DFT results

## Co₃Pt₂Cu₃ in Pmmm, neutral Co(Cu) center (next to 4 Co, 4 Cu and 4 Pt), 32-atom cell, from the pure elements
DFT (PBEsol) results
defect formation energy: 0.04 eV

## Co₂Pt₂Cu in Imm2, (010) surface, 7.2 Å film
HISS results
net moment: 0.97 μB/atom

## IrPt₂₃Ag₈ in P4/mmm
r²SCAN+SOC results
density of states within about 0.4 eV of the Fermi level: 0.850 states/eV per atom

## In₃GaSe₄ in P1, neutral Va(Ga) center (site 1 of 2), 32-atom cell
r²SCAN+D3(BJ) results
mean outward shift of the defect site's first shell of neighbours: -0.404 Å
largest shift of a host atom: 0.875 Å

## Ga₅PAs₂Sb₂ in P1, neutral P(Ga) center (site 2 of 5), 30-atom cell
hybrid DFT (HSE06) results
calculated widest gap near the Fermi level: 0.681 eV
calculated gap between filled and empty levels: 0.681 eV

## ScVPd₁₄ in P4/mmm, neutral Va(Pd) center (site 4 of 5), 32-atom cell
DFT (r2SCAN) results
density of states within about 0.4 eV of the Fermi level: 1.042 states/eV per atom
spin polarisation near the Fermi level: 17.29 %
net spin moment of the cell: 2.599 μB
largest spin moment on one atom: 1.698 μB

## WMoSTe₃ in P3m1, neutral Va(W) center (next to 3 S and 3 Te), 48-atom cell
r²SCAN+rVV10 results
calculated gap between filled and empty levels: 0.026 eV

## MgZn₃Se₂TeS in Cm
DFT (PBEsol) results
longitudinal speed of sound in a polycrystal: 4.353 km/s
transverse speed of sound in a polycrystal: 2.227 km/s
elastic Debye temperature: 258.1 K

## Sc₂AsTe in R3̄m, (101̄0) surface, 11.3 Å film
r²SCAN+rVV10 results
density of states within about 0.2 eV of the Fermi level: 0.559 states/eV per atom

## Ti2TaNbC3 in R3m
PET-OMat-S (machine-learned potential) results
energy of formation: -0.71 eV/atom

## Co₂WSiGe in Cmcm
hybrid DFT (HSE06) results
longitudinal speed of sound in a polycrystal: 5.620 km/s
transverse speed of sound in a polycrystal: 2.636 km/s
elastic Debye temperature: 380.5 K

## Mg₄As₃P₅ in P1
DFT (PBEsol) results
hole mass (harmonic mean over directions): 0.828 m_e
shear modulus (Hill average): 19.28 GPa
Young's modulus (Hill average): 51.45 GPa
highest zone-centre vibration of the computed cell: 457.6 cm⁻¹
energy of mixing from MgP2 and MgAs2 in the Pna21 structure: 18.84 meV/atom
Poisson's ratio (Hill average): 0.334

## Cu2CdSiS4 in Pmn21, Ge substituting for Cd, 1 in 4
DFT (PBEsol) results
substitution energy: 1.32 eV

## BaCrS₂ in P4/nmm, La(Ba) center, 1 in 8
PET-OMat-S (machine-learned potential) results
substitution energy: 0.24 eV

## TiMo₄S₈Se₂, W(Mo) center (site 2 of 4) in a sheet, 1 in 8
DFT (PBEsol) results
remark: doubtful
ionization energy: 5.72 eV

## Cs₃KAg₂SbAs in Pm
optB86b-vdW results
volume: 36.7 Å³/atom